The band of the Si-O stretch of OH bonded to Si (mixed with the motion of the slab's own bonds; the lower in wavenumber of 2 such; 2 modes per cell) at the reacting site before the step O-H* + O-HfCl3* → (O)2HfCl2* + HCl (earlier: HfCl4 binds at O-H and loses Cl as HCl) on a-SiO2 surface at a coverage of 4.1 OH/nm² (supercell cross-section 1.5 nm²) was studied in r2SCAN+rVV10 (remark: one small patch, and a learned potential made the glass), where its mean internuclear distance r of the bonds taking part in the stretch equals 1.610 angstrom, its bond-projected interatomic force constant in Cartesian coordinates equals 29.6 eV/Å² and its proportion of the band due to the named motion equals 64 %. Within rev-vdW-DF2, the band of the Si-Si stretch of SiH2 bonded to Cl and Si (mixed with the motion of the slab's own bonds; one mode per cell) at the reacting site after the step SiH2Cl2(g) → SiH2Cl* + Cl* (at the two atoms of one dimer (bare Si and bare Si)) on Si(001)-2×1 with all other surface sites capped by H (supercell cross-section 2.4 nm²) (remark: the product may have lower forms) is found to have a mean internuclear distance r of the bonds taking part in the stretch of 2.343 angstrom.